- MnWO4 in #13: DFT-PBE computed band gap 0.55 eV
- PbSe in Cmcm, sheet, 1 layer: PBE0@PBE computed band gap 2.56 eV [lab value: bulk PbSe (Fm-3m): band gap 0.27 eV (approximate)]
- chalcopyrite CuAlSe2 in #122, (1 1 0) slab, 3.9 Å thick film: HSE03 computed band gap 3.25 eV [lab value: bulk CuAlSe2 (I-42d): band gap 2.7 eV]
- ordered CsYCdTe0.5Se2.5 in #38: HSE06@PBE computed band gap 2.70 eV
- CoPtSi4 in P4/mmm, (101) surface, 12.8 Å film: DFT-PBE computed band gap 0.00 eV
- ordered SbSBr0.5I0.5 in #31: r²SCAN+rVV10 computed band gap 1.98 eV
- ordered Cd0.5Zn0.5F2 in #65, (1 0 0) slab, 13.9 Å thick film: DFT-PBE computed band gap 2.48 eV
- Nb: RPBE computed band gap 0.00 eV [lab value: band gap 0 eV (a metal, no gap)]
- BN, 2D form: PW91 computed band gap 4.70 eV
- ZnGeSb2 in #115: vdW-DF-cx computed band gap 0.00 eV
- ordered Sn0.5Ge0.5N in #46, (0 1 0) slab, 7.8 Å thick film: PBE0@PBE computed band gap 2.55 eV
- WSTe in #186: DFT (LDA) computed band gap 0.46 eV